[GGA-PBEsol] nickel silicide Ni5Si3 [P63/mcm, #193], Al(Ni) defect (8-fold site), 1 in 20: near-Fermi-level density of states (DOS, window half-width ≈ 0.4 eV) = 0.352 states/eV per atom